DFT results

* PdSe2 (C2/c), (100) surface, ending in Se over Pd: r2SCAN surface formation energy 0.58 J/m²
* tetragonal silver zirconium fluoride (Ag2ZrF6) (P4_2/mnm, tetragonal), (001) slab, terminated by Ag over 2 F: r2SCAN surface formation energy 0.22 J/m²
* LaMgFe2Al7 (Pbam), (100) surface, ending in Al over Mg: r2SCAN surface formation energy 1.22 J/m²
* monoclinic tin ruthenium telluride (SnRuTe) (P2_1/c, monoclinic), (10-1) slab, terminated by Sn over Te: r2SCAN surface formation energy 0.95 J/m²
* Ba3TeS2 (P-3m1), (10-10) surface, ending in half a plane of BaTe over BaS: r2SCAN+rVV10 surface formation energy 0.80 J/m²
* tetragonal calcium nickel arsenide (CaNi2As2) (I4/mmm, tetragonal), (103) slab, terminated by Ni over As: r2SCAN surface formation energy 0.66 J/m²
* orthorhombic TiNiIrPt intermetallic (Pmmm, orthorhombic), (001) slab, terminated by half a layer of NiPt over TiIr: r2SCAN surface formation energy 2.83 J/m²
* YTa3N6 (P21/m), (10-3) surface, ending in N over N and N: r2SCAN surface formation energy 1.13 J/m²